First-principles data

| formula | case | method | remark | result |
|---|---|---|---|---|
| bare Cu(111) | reaction HfCp2Me2 → Hf(C5H5)2Me* + Me* (HfCp2Me2 = bis(cyclopentadienyl)dimethylhafnium) at a full inhibitor layer of pyridine (bound by pyridine → C5H4N* + ½ H2; 4.7 per nm²), less one molecule per cell,, 1.48 nm² cell | optB88-vdW//r2SCAN+rVV10 | not checked against measurements | E(adsorbed products) − E(separated reactants) 0.24 eV |
| amorphous HfO2 with 6.7 OH per nm² | reaction O-[C4H12NSi]* + MoO2Cl2 → O-MoO2Cl* + [C4H12NSi]Cl at a full inhibitor layer of bis(dimethylamino)dimethylsilane (bound by SiMe2(NMe2)2 + H* → SiC4H12N* + C2H7N; 1.7 per nm²), less one molecule per cell,, 1.19 nm² cell | r2SCAN+rVV10 | one patch of a glass that a learned potential made | Bader charge on the reacting O atom in the transition state -1.25 e; Bader charge on the reacting Si atom in the transition state 2.98 e; Bader charge on the reacting Mo atom in the transition state 2.63 e; Bader charge on the reacting Cl atom in the transition state -0.72 e |
| bare TiN(100) | reaction Ru(EtCp)(NC4H4) → Ru(NC4H4)* + EtCp* (Ru(EtCp)(NC4H4) = (ethylcyclopentadienyl)(pyrrolyl)ruthenium), 1.16 nm² cell | optB88-vdW//r2SCAN+rVV10 | r2SCAN+rVV10 missed its lab check on barriers; a lower, reacted state exists; crowded by its periodic images | reaction barrier from the adsorbed state 1.56 eV |
| pristine W(110) | MoCl5 adsorbed on a full inhibitor layer of imidazole (bound by imidazole → C3H3N2* + ½ H2; 6.1 per nm²), 1.48 nm² periodic slab model | optB88-vdW//r2SCAN+rVV10 | not checked against measurements; the adsorbed precursor is ionized, so this holds only at about one per cell | ΔE_ads for the molecularly adsorbed state (negative = stable) -3.13 eV |
| pristine Ru(0001) | reaction RuO4 → RuO3* + O* at a full inhibitor layer of acetic acid (bound by AcOH → C2H3O2* + ½ H2; 7.6 per nm²), 1.57 nm² periodic slab, gas held at 10 Pa | transition-state theory on r2SCAN+rVV10 | not checked against measurements; each molecule is taken to wait as the bound ion; from a constrained structure, not a true saddle; the adsorbed precursor is ionized, so this holds only at about one per cell; the inhibitors move aside, over an unknown barrier; the top may be a constrained point on the way into the layer; with estimated vibrations | log10 A (s⁻¹), reaction from the adsorbed state, 250 °C 12.1; log10 of the forward rate constant from the adsorbed state (s⁻¹) at 250 °C 2.2 |
| SiOCH, modeled as methylated amorphous SiO2 with 2.8 Si-CH3 and 1.4 OH per nm² | reaction O-H* + Ni(dmap)2 → O-Ni(dmap)* + Hdmap (Ni(dmap)2 = bis(1-dimethylamino-2-propoxo)nickel), 1.45 nm² periodic slab, gas held at 10 Pa | transition-state theory on rev-vdW-DF2//r2SCAN+rVV10 | not checked against measurements; one patch of a glass that a learned potential made; the slab may have a lower form | Arrhenius activation energy for desorption of the gaseous product at 250 °C 0.87 eV; log10 of the desorption rate constant of the gaseous product in s⁻¹ at 250 °C 11.1 |